Task: estimate the DFT-PBEsol result for adsorbed N* on the (0001) facet of ruthenium metal (Ru) (No. 194) ((01-19) vicinal slab, no reconstruction, alternating A/B steps, avg. terrace width 10.5 Å, coverage: 1 N per 8.1 Å of step, site: B step (close-packed, triangular microfacet), coordination: 2 Ru (edge)) (remark: converged only to about 0.04 eV).
Answer: change in the work function from the clean surface's 0.17 eV

Task: estimate the DFT-PBEsol result for the solute In on the (111) surface of Pd (Fm-3m) (unreconstructed, with the A step (close-packed, with a square microfacet), on the vicinal (557) surface with terraces 13.4 Å wide, one In per 8.2 Å of step, with In attached to the step as an adatom) (remark: converged only to about 0.04 eV).
Answer: change in the work function from the clean surface's -0.19 eV

Q: What does DFT-PBEsol give for the In solute atom at the (110) surface of molybdenum (Mo) (No. 229) (In embedded in the topmost layer midway between steps, replacing one Mo, In–In spacing 8.1 Å parallel to the steps, which run along [1-11] between 11.5 Å terraces on non-reconstructed vicinal (5 4 -1)) (remark: converged only to about 0.04 eV)?
A: The change in the work function from the clean surface's is -0.01 eV.

Q: What does DFT-PBEsol give for adsorbed Se* on the (111) facet of copper (Cu) (No. 225) (Se adsorbed at the close-packed B step (triangular microfacet), coordinated to 2 Cu at its upper edge, 1 at its base and 2 in the terrace, one adsorbate every 7.6 Å along the step, unreconstructed stepped (332) with 11.7 Å wide terraces) (remark: converged only to about 0.04 eV)?
A: The change in the work function from the clean surface's is 0.10 eV.

Task: estimate the DFT-PBEsol result for the Cd solute atom at the (111) surface of nickel (Ni) (No. 225) (stepped (332) slab, no reconstruction, step type: B (close-packed, triangular microfacet), terrace width: 11.3 Å, coverage: 1 Cd per 7.3 Å of step, adatom site: terrace hcp) (remark: converged only to about 0.04 eV).
Answer: change in the work function from the clean surface's -0.60 eV

Q: What does DFT-PBEsol give for adsorbed Cl* on the (111) facet of elemental silver (Ag) (No. 225) (unreconstructed stepped (332) surface, 13.2 Å wide terraces, close-packed B steps with triangular microfacets, Cl adsorbed in fcc hollows at the terrace center every 8.6 Å parallel to the step, each bound to 3 terrace Ag) (remark: converged only to about 0.04 eV)?
A: The change in the work function from the clean surface's is 0.14 eV.

Q: What does DFT-PBEsol give for adsorbed S* on the (111) facet of platinum (Pt) (No. 225) (hcp-bound S at the A step (2 Pt_edge, 1 Pt_terrace), unreconstructed (557) vicinal with 13.6 Å wide terraces, step coverage 1 S per 8.3 Å) (remark: converged only to about 0.04 eV)?
A: The change in the work function from the clean surface's is -0.11 eV.